* MnNbAs2 (P-3m1), on the lattice of MnNbSb2: DFT-PBEsol magnetic moment 0.96 μB/atom
* FePdNi (Imm2), -3% uniaxial strain along [010]: DFT (LDA) magnetic moment 1.24 μB/atom
* La3TiAl2O9 (Cmmm), -0.8% biaxial strain in the (001) plane: DFT-PBEsol magnetic moment 0.06 μB/atom
* Rb3Fe2F9 (P63/mmc): DFT (r2SCAN) magnetic moment 0.71 μB/atom
* MoCoGe (P-62m): DFT-PBE magnetic moment 0.45 μB/atom
* Cd4Mn2Se3Te3 (Pm), -2.4% biaxial strain in the (001) plane: RPBE magnetic moment 0.83 μB/atom
* Mn2FeNi9 (P4/mmm): DFT-PBEsol magnetic moment 1.24 μB/atom
* Cr2O3 (R-3c): DFT (r2SCAN) magnetic moment 0.00 μB/atom
* W3VSSe7 (P3m1): DFT (LDA) magnetic moment 0.02 μB/atom
* Cu3O4 (Fd-3m): AM05 magnetic moment 0.00 μB/atom
* CoMn (R-3m), +3.6% shear strain between [11-20] and [0001]: DFT-PBE (remark: doubtful: the cells may be in different spin or electronic states, so their differences needn't come from the stated change) magnetic moment 0.09 μB/atom
* VS2, freestanding sheet, on the lattice of SnS2: DFT-PBE magnetic moment 0.33 μB/atom
* CdCrMnO4 (C2/c), +3.6% shear strain between [100] and [010]: AM05 magnetic moment 0.00 μB/atom
* Mg7Mn (Fm-3m): DFT-PBEsol (remark: not the ground state) magnetic moment 0.45 μB/atom
* KLaCrO4 (I4mm), on the lattice of KLaMoO4: DFT-PBE magnetic moment 0.29 μB/atom
* Mn5Sn3 (P63/mcm): AM05 magnetic moment 1.89 μB/atom [observed: Mn5Sn3 (hexagonal NiIn type, P63/mmc): saturation moment per atom = 0.769 μB]
* Mn3Co9Si (P63/mmc): DFT-PBE magnetic moment 1.53 μB/atom
* ZrCrN2 (P-6), on the lattice of ZrWN2: DFT-PBEsol magnetic moment 0.12 μB/atom
* Co3Zn2O8 (P63mc), +1% biaxial strain in the (0001) plane, other dimensions held: DFT (r2SCAN) magnetic moment 0.23 μB/atom
* LiMn2BiO4 (P4/nmm): PBE+U magnetic moment 0.00 μB/atom
* antiperovskite Co3ZnC: DFT-PBE magnetic moment 0.21 μB/atom
* CoAuCuIn (F-43m), -3.6% biaxial strain in the (110) plane, other dimensions held: DFT-PBE magnetic moment 0.06 μB/atom
* Sr2Mn2O5 (Pbam), -0.75% biaxial strain in the (010) plane: PBE+U (remark: not the ground state) magnetic moment 0.89 μB/atom
* Na2Co2Si2O7 (Ama2): PBE+U magnetic moment 0.00 μB/atom
* Fe2CuNi5 (Pmmm), -0.5% biaxial strain in the (001) plane: RPBE magnetic moment 1.13 μB/atom
* Fe7Co (Cmmm): optB88-vdW magnetic moment 2.22 μB/atom
* BaCrSb2 (I4/mmm), at 4 GPa: DFT-PBE magnetic moment 0.00 μB/atom
* BiVAs2Cl2 (P-6m2): PBE+D3(BJ) magnetic moment 0.15 μB/atom
* Lu2Ni3B6 (Cmmm): DFT-PBE magnetic moment 0.00 μB/atom
* CrSe2, freestanding sheet: DFT (r2SCAN) magnetic moment 0.78 μB/atom
* Fe2CoNi (Pmmm): DFT-PBEsol magnetic moment 1.36 μB/atom
* Cs2AuMnCl6 (P-3m1): DFT (r2SCAN) magnetic moment 0.40 μB/atom